Calculated properties

| crystal | space group | method | result |
|---|---|---|---|
| Ti2CuCd | P4/nmm, No. 129 | r²SCAN | volume per atom 16.4 A^3/atom |
| Pt/Co3/Rh1/Ag1 at −2% strain | - | Quantum ESPRESSO (ultrasoft) | φ 4.74 eV; ideal work of separation of the cap layer 5.42 J/m² |